First-principles data

With DFT-r2SCAN, we obtain for W2Co [P42/mnm] a modulus of rigidity of 129 GPa and a modulus of elasticity in tension of 336 GPa.

Calculations on Nb5N6 [C2/m] with DFT-r2SCAN yield a modulus of rigidity of 133 GPa and a modulus of elasticity in tension of 346 GPa.

With DFT-r2SCAN, we obtain for Sc6Nb3C8 [P-1] a modulus of rigidity of 139 GPa and a modulus of elasticity in tension of 333 GPa.

With DFT-r2SCAN, we obtain for Ag4Hg4V3O12(AsO4) [P2] a modulus of rigidity of 13 GPa and a modulus of elasticity in tension of 35 GPa.